* InAl₃BP₅ (space group R3m, #160), using the InAl₃BAs₅ cell parameters: HSE06 theoretical direct band gap 0.889 eV
* NbPd (space group P4/nmm, #129): r2SCAN in-plane ρ0 × λ (⊥ c) 8.532 10⁻¹⁶ Ω m², c-axis resistivity scaling figure of merit (ρ0λ) 15.81 10⁻¹⁶ Ω m²
* Hf2ReS3Te3 (space group P3m1): rVV10 bulk modulus B0 35 GPa
* MgBe₅S₂Te₄ (space group P3m1, #156), -3% uniaxial deformation along [0001]: r²SCAN+SOC strain energy 8.136 meV/atom, uniaxial stress (tension positive) -4.065 GPa
* CuAlSeTe (space group Cc, #9): PBEsol mean atomic volume 23.9 Å³ per atom
* Pb₂SnSTe₂ (space group P3m1, #156), +1.6% isotropic strain within the (0001) plane: TPSSh theoretical direct band gap 0.770 eV, strain energy 2.940 meV/atom, average in-plane stress (tensile positive) 1.006 GPa
* TaNbTiN₃ (space group Amm2, #38), using the TaNbVN₃ cell parameters: r2SCAN density of states within about 0.2 eV of the Fermi energy 0.465 states/eV per atom, intraband plasma frequency ωp (isotropic average) 3.281 eV, ρ × λ (directional average) 14.87 10⁻¹⁶ Ω m²
* TaNbRu₄Pt₂ (space group I4/mmm, #139): HSE06 mean atomic volume 14.6 Å³ per atom